| Formula | Case | Theory | d$_{min}$(Al_ads-Cu_surf) [Å] | Largest change in Al-Cl bond length on adsorption [Å] |
|---|---|---|---|---|
| AlCl adsorbed on bare Cu(111) | coverage 1.14 per nm², intact | r²SCAN+rVV10 | 2.39 | -0.057 |